Computed values

We ran DFT-PBEsol on MgAl2GeN4 in Pm and found that its electron band mass is 0.27 m_e.

We ran DFT (LDA) on InAsS3Se in P1 and found that its electron band mass is 0.84 m_e.

When orthorhombic CdMgSeTe in I2<sub>1</sub>2<sub>1</sub>2<sub>1</sub> is calculated with DFT-PBEsol, the electron band mass is 0.13 m_e.

When tetragonal LiNaS in P4<sub>2</sub>/mmc is calculated with TPSS, the electron band mass is 0.33 m_e.